monoclinic zirconium oxide (space group P2₁/c, No. 14), H-H pair (Hᵢ–Hᵢ), charge -1, spin 1/2, about C1 symmetry, nucleus: Zr with 7 O at 2.08 to 2.26 Å, 3.24 Å from the atom with the most spin by HSE06 (remark: hardly checked against measurements for such a metal; this charge is never the stable one; much of the isotropic part may be the PAW potential's error; the isotropic part is numerically unsure by about 3 MHz; the orbital term is left out, and may be large; the isotropic part lacks core polarization) => isotropic component of the ⁹¹Zr hyperfine tensor 22.0 MHz
HfZrO4 (space group Pc), Ge on Hf's site, polar orthorhombic phase, Hf and Zr in alternate (001) planes, charge +1, spin 1/2, about C1 symmetry, nucleus: Zr with 7 O at 2.01 to 2.39 Å, 2.39 Å from the atom with the most spin by HSE06 (remark: the isotropic part is numerically unsure by about 3 MHz; the isotropic part lacks core polarization) => isotropic component of the ⁹¹Zr hyperfine tensor 3.94 MHz